DFT results

α-cristobalite SiO2(101) with 4.9 single silanols per nm², reaction O-SiH2(NEt2)* + OH → O-SiH2(NEtCHMe)* + H2O (hydrogen abstraction by a radical; following O-H* + SiH2(NEt2)2 → O-SiH2(NEt2)* + HNEt2; the grafted Si is bonded to one O of the surface), 1.63 nm² cell / r²SCAN+rVV10 (remark: not checked against measurements; no saddle was found) / activation barrier from the start of the path: 0.00 eV / overall kinetic barrier (largest E<sub>later</sub> − E<sub>earlier</sub> over all pairs of states, counting desorption): 0.25 eV